Calculated properties

rutile GeO2 (P42/mnm), interstitial Mg, with the pure elements as reservoirs
functional: r2SCAN with HSE06 band edges
remark: a lower state may be missing; not checked against measurements
formation energy with the Fermi level at midgap: -1.56 eV
stable charge state q at midgap EF: 2 e

La- and F-doped o-ZrO2 (Pca2₁), La on 3.12% of cation sites and F on 1.56% of anion sites, stress-free, Zr31LaO63F SQS supercell, one configuration
functional: DFT-r2SCAN
average clamped static dielectric constant: 26.3
static dielectric tensor component ε11 at fixed strain, with 1 along the long axis a: 22.1
κ along b (static, fixed strain): 28.4
static dielectric constant parallel to the polarization axis c at constant strain: 28.3

the reaction NH2* + O* → NH* + OH* on Al-terminated θ-CuAl2(001)
functional: optB88-vdW//rev-vdW-DF2
remark: not checked against measurements
ΔrE for separately adsorbed species: 0.56 eV

indium monophosphide (InP), Fe dopant on an In site, q = -1, 4 unpaired spins
functional: DFT-r2SCAN
Fe-P bond length (4 nearest P atoms): 2.38 Å
spring constant along the Fe–P axis for each of the 4 nearest P atoms: 4.4 eV/Å²

amorphous HfO2 surface bearing 6.7 OH groups per nm², reaction O-H* + MoCl5 → O-MoCl4* + HCl at a full inhibitor layer of aniline (bound by aniline + OH* → C6H6N* + H2O; 4.2 per nm²), less one molecule per cell,, surface cell area 1.19 nm², p = 10 Pa
functional: transition-state theory on r2SCAN+rVV10
remark: not checked against measurements; one patch of a glass that a learned potential made; other bonds change too; with estimated vibrations
lg(k_rev/s⁻¹), T = 400 °C: 10.8

Ru(0001) (clean surface), reaction MoOF4 → MoOF3* + F*, surface cell area 1.01 nm², p = 10 Pa
functional: transition-state theory on rev-vdW-DF2//r2SCAN+rVV10
remark: this method missed its lab check on sticking probabilities; a higher saddle may lie on the way; the adsorbed molecule has a nearly broken bond; the product can fall back, so it assumes a further step that takes 1 s
lg(r_net / s⁻¹) per site, competing pathways excluded, T = 150 °C: 2.7
lg(r_net / s⁻¹) per site, competing pathways excluded, T = 250 °C: 2.3
lg(r_net / s⁻¹) per site, competing pathways excluded, T = 350 °C: 1.9
lg(r_net / s⁻¹) per site, competing pathways excluded, T = 450 °C: 0.6

hexagonal dipalladium silicide (Pd2Si) (P-62m, hexagonal), (0001) surface, outer planes as cut: Pd3Si/Pd3Si2/Pd3Si/Pd3Si2 at depths of 0.0/1.7/3.5/5.2 Å
functional: RPBE//rev-vdW-DF2
remark: not checked against measurements
surface energy (at mid-range chemical potentials): 1.3 J m-2

dissociative electron attachment to gas-phase InH2(NiPr2) producing InH2⁻ and NiPr2
functional: B2GP-PLYP-D3(BJ)//ωB97X-D3(BJ)
remark: not checked against measurements
Eth (thermochemical, 0 K): 1.45 eV